Computed values

Within r2SCAN+U, MnAl2O4 (Imma) is found to have a vibrational free energy (50 K) of 79 meV/atom, a vibrational free energy (100 K) of 79 meV/atom, a vibrational free energy (200 K) of 74 meV/atom, a vibrational free energy (298 K) of 62 meV/atom, a vibrational free energy (600 K) of -5 meV/atom and a vibrational free energy (1000 K) of -149 meV/atom.

Within DFT (r2SCAN), ZnGa2O4 (Imma) is found to have a vibrational free energy (50 K) of 68 meV/atom, a vibrational free energy (100 K) of 67 meV/atom, a vibrational free energy (200 K) of 59 meV/atom, a vibrational free energy (298 K) of 44 meV/atom, a vibrational free energy (600 K) of -37 meV/atom and a vibrational free energy (1000 K) of -200 meV/atom.